Computed values

With PBEsol, we obtain for TaC (I4/mmm, #139) (ε_biaxial = -1.6%, strain plane (001)) a density of states within about 0.4 eV of the Fermi level of 0.301 states/eV per atom.
Calculations on La2NiAu2 (C2/m) with WC (remark: doubtful: it includes the strain energy of another functional's geometry) yield a formation energy of -0.60 eV/atom.
With PBEsol, we obtain for Sc substituting for Gd (site 1 of 3) in monoclinic Gd2O3 (C2/m) (16.7% Sc) a net spin moment of the cell of 35 μB and a largest spin moment on one atom of 6.850 μB.
Calculations on a neutral Sc vacancy (14-fold site) in Mg5Sc3 (Cmmm) (32-atom cell, Mg-rich) with PET-OMAD-S (machine-learned potential) yield a formation energy of 0.99 eV.
With r2SCAN, we obtain for GaCoRuGe(110) surface (F-43m, #216) (10.4 Å slab) a work function of 4.81 eV.
Calculations on a (10-10) film of ordered Ba0.5Sr0.5 (~11 Å thick, outermost Ba replaced by Eu) with LDA+U yield a density of states within about 0.2 eV of the Fermi level of 1.495 states/eV per atom, a spin polarisation near the Fermi level of 5.82 % and a largest spin moment on one atom of 6.832 μB.
With r2SCAN+SOC, we obtain for Bi5Sb7(010) surface (Cm, #8) (13.2 Å slab) (remark: doubtful: it includes the strain energy of another functional's geometry) a surface energy of 0.42 J/m2.
With MACE-MPA-0 (machine-learned potential), we obtain for TaZrBa2O6 (Fm-3m, #225) a formation energy of -3.19 eV/atom.
Calculations on VAu2AgSe4 (P-42m, #111) with PBEsol (remark: doubtful) yield a mean electron effective mass of 1.56 m_e.
Calculations on a neutral oxygen interstitial defect in AgLuCs2Br6 (Fm-3m, #225) (30-atom supercell) with HSE06 yield a calculated widest gap near the Fermi level of 4.059 eV and a calculated gap between filled and empty levels of 4.059 eV.
With r2SCAN, we obtain for a neutral vacant tellurium site (site 6 of 8) in VMo2WTe8 (P3m1, #156) (36-atom supercell) a net spin moment of the cell of 5 μB and a largest spin moment on one atom of 1.986 μB.
With PBEsol, we obtain for a neutral vacant lanthanum site in La4Te7 (Cmm2, #35) (33-atom supercell) (remark: doubtful: it relaxed to a cell whose proportions differ from the given one's by over 8%) a density of states within about 0.4 eV of the Fermi level of 0.292 states/eV per atom.
Calculations on a silicon-for-gallium substitution (site 3 of 3) in Ga4Cu3PdY2 (C222, #21) (1 of 12 replaced) with PBEsol yield a density of states within about 0.4 eV of the Fermi level of 0.488 states/eV per atom.
Calculations on a bismuth-for-selenium substitution (site 1 of 2) in 3R-NbSe2 (1 of 32 replaced) with BEEF-vdW (remark: doubtful: the cells may differ in a second way, such as a distortion that only some of them made, so their differences needn't come from the stated change) yield a density of states within about 0.4 eV of the Fermi level of 0.657 states/eV per atom.
With PBEsol+DMFT, we obtain for full-Heusler GaCo2Fe a largest lasting moment of a d shell in the paramagnet of 2.594 μB and a largest instantaneous moment of a d shell of 2.797 μB.
With r2SCAN+rVV10, we obtain for a sheet of CoCl3 (C2/m, #12) (3 monolayers) an ionization energy of 7.12 eV.